DFT results

Formula  Space group  Case  Method  Result
Sc4As2SbSe  P2/m  +1.2% biaxial strain in the (001) plane  r2SCAN  length of lattice vector a 6.922 Å; cell parameter along the b axis 3.984 Å; length of lattice vector c 6.812 Å; volumetric mass density 4.978 g/cm^3; average nearest-neighbor distance ⟨dNN⟩ 2.769 Å; shortest As–neighbor distance in the first coordination shell 2.732 Å
MoHgF6  P6_3/mmc  -  r2SCAN  length of lattice vector a 5.607 Å; length of lattice vector c 10.66 Å; volumetric mass density 4.697 g/cm^3; average nearest-neighbor distance ⟨dNN⟩ 2.020 Å